Simulation summary

r²SCAN predicts that N_O+F near the a-SiO2/a-InGaZnO4 interface (model 2) (z = 6.4 Å into amorphous InGaZnO4, with z = 0 at interface 1) (remark: one site in one model; includes a wider rearrangement of the stack; an unsure charge correction; a nearby site is lower; a lower state of another sort isn't counted; not checked against measurements) has a binding energy (positive if bound) relative to interstitial F 7.0 Å into the amorphous InGaZnO4 (Fermi level at the VBM of amorphous InGaZnO4) of 0.25 eV.